Crystal  Case  Functional  Remark  Result
N_O defect in a-Ga-Zn-O (Ga/Zn = 2/1)  arithmetic mean of 6 sites, each with 3 Ga and 1 Zn adjacent to the defect anion, E_F at the CB edge, μ set by ½N2 and ½O2  DFT-HSE06  a learned potential made the glass; not checked against measurements, and a related check on crystals missed  defect formation energy E^f[X^q] for q = -1 3.18 eV
bilayer of α-In2Se3-type Al2Se3 (fourfold side down) in AbBcA CaAbC stacking  site letters run upward through the stack, cations lowercase and anions uppercase  r2SCAN+rVV10  rough, as the gap is nearly or fully closed  interlayer gap Δz between the interfacial atomic planes 3.362 Å; interlayer shear frequency ω_S in the rigid-layer model 12.6 cm-1; wavenumber of the rigid-layer breathing mode 26.1 cm-1
polar orthorhombic (Pca21) ZrO2  (101) film at -3% biaxial strain, uniform polarization reversal with oxygen crossing the cation planes, through Pbcm  HSE06 on r2SCAN+rVV10 geometries  not checked against measurements  polarisation switching barrier 127.8 meV per formula unit
oxidative addition reaction Rh(CH2CHCH2)(CO) + H2S → RhH(CH2CHCH2)(SH)(CO) in the gas phase  -  ωB97M-V//ωB97X-D3(BJ)  this method missed its lab check on transition metals' reaction enthalpies  ΔH_rxn at 298 K -89.2 kJ mol⁻¹; Δ_rG(100 °C, 1 bar) -31.2 kJ mol⁻¹; Δ_rG(200 °C, 1 bar) -15.7 kJ mol⁻¹; Δ_rG(300 °C, 1 bar) -0.4 kJ mol⁻¹; Δ_rG(400 °C, 1 bar) 14.7 kJ mol⁻¹
near-interface V_Ga for SiO2 on polar-face Al0.25Ga0.75N  d = 3.2 Å from interface 1 on the Al0.25Ga0.75N side, metal-polar Al0.25Ga0.75N (0001) contacting SiO2, 4×N coordination  DFT-HSE06  one site in one model  net spin polarization N↑ − N↓ in charge state -1 2 μ_B; smallest N-N interatomic distance across the vacant site (charge state -1) 3.50 Å; largest local magnetic moment by Hirshfeld analysis, on N, charge state -1 0.79 μ_B
WO3 in non-crystalline form  reaction W-O + H2O → W-OH + H-O of one molecule with one W-O bond, for one 1.76 Å W–O bond chosen for its low-energy transition state, attacked W coordinated by 5 O, leaving O by 2 W, W–O–W angle 126°  r2SCAN+rVV10  this method missed its lab check on reaction energies; a learned potential made the glass; other bonds change too; its cells are open ones, with large voids; the search is unsure in glasses with a metal  ΔG_r (T = 25 °C, p_i = 1 bar for every gas) -0.64 eV; ΔG_r (T = 400 °C, p_i = 1 bar for every gas) -0.02 eV; ΔG_r (T = 900 °C, p_i = 1 bar for every gas) 0.76 eV
amorphous InZnO_x (In/Zn = 1/5)  O atom (bonded to 1 In and 4 Zn at 1.93 to 2.33 Å), pristine, quenched model 3  HSE06 on r2SCAN geometries  such values missed their lab check; a learned potential made the glass  NQCC C_Q for ¹⁷O -1.56 MHz
amorphous SiOₓ with x = 1.5 (modelled as Si44O66)  reaction Si-O + HCl → Si-Cl + H-O of one molecule with one Si-O bond, at one 1.63 Å bond picked as typical, with the attacked Si bonded to 4 O, and the leaving O to 2 Si at an angle of 156° to the bond  rev-vdW-DF2 on r2SCAN+rVV10 geometries  barely checked against measurements; the glass is a bond-switching model; probably about 0.2 eV too low, to judge by coupled cluster on molecules  reaction barrier measured from the free molecule and the empty glass 1.45 eV; barrier height from the molecule's lowest-energy configuration adjacent to the bond 1.47 eV